HSE run on Al6P2As3Sb in Pm, neutral Sb-on-P antisite (site 1 of 2), 72-atom cell finished: calculated widest gap near the Fermi level = 1.307 eV, calculated gap between filled and empty levels = 1.307 eV
HSE run on ordered Ga₀.₂Al₀.₈P₀.₄Sb₀.₆ in Cm, (010) facet, d_slab = 4.2 Å finished: electron affinity = 3.49 eV
MACE-MPA-0 (machine-learned potential) run on Ni₂Pd₄Ge₃ in Amm2 finished: shear modulus (Hill average) = 27.58 GPa, Young's modulus (Hill average) = 77.69 GPa, highest zone-centre vibration of the computed cell = 252.6 cm⁻¹, energy of mixing from Pd2Ge and Ni2Ge in the P-62m structure = 70.54 meV/atom, Poisson's ratio (Hill average) = 0.409, longitudinal speed of sound in a polycrystal = 4.287 km/s
PET-OMAD-S (machine-learned potential) run on Sr₂HgP₂ in Cmc2₁ finished: bulk modulus = 45 GPa
GGA-PBEsol run on Y₆Ir₃CoNi₂Zn₃ in Imm2 finished: density of states within about 0.4 eV of the Fermi level = 0.663 states/eV per atom, energy of mixing from Y2IrCoZn and Y2IrNiZn in the Imm2 structure = -0.017 meV/atom
DFT-LDA run on Y₄BiTe₃ in Cmmm finished: formation energy = -1.36 eV/atom
GW (G0W0@r2SCAN) run on ordered Hg₀.₆Zn₀.₄Te in Imm2 finished: calculated band gap = 0.72 eV
HSE run on HfZrO4 in I41/amd, (110) surface, 7.1 Å film finished: surface energy = 1.32 J/m2
r²SCAN run on Ni2Zr2Ge3 in P21/m, Au substituting for Ni, 1 in 8 finished: lattice constant a = 3.967 Å, lattice constant b = 6.620 Å, lattice constant c = 8.795 Å, mean distance from the doped site to its 10 nearest neighbours = 2.741 Å, change in volume per atom = 2.153 %
HSE06+D3 run on Bi₂Sb₄SeTe₈ in Cm finished: calculated smallest direct gap = 0.630 eV
N12 run on Pt2ZnSi2 in C2/m, (110) surface, 8.2 Å film (remark: doubtful: it includes the strain energy of another functional's geometry) finished: surface energy = 1.47 J/m2
HSE12s run on Zr₂VCo₂Cu in C2/m finished: calculated band gap = 0.00 eV
r2SCAN+SOC run on ZrZn₃ in P6₃/mmc finished: volume = 16.0 Å³/atom
GGA-PBEsol run on VMoF₆ in R3̄ finished: volume = 13.3 Å³/atom
HSE12s run on Nb₅Cr in Cmmm finished: density of states within about 0.2 eV of the Fermi level = 1.040 states/eV per atom
r2SCAN+SOC run on Ru3NiAl6 in Amm2 finished: density of states within about 0.4 eV of the Fermi level = 0.315 states/eV per atom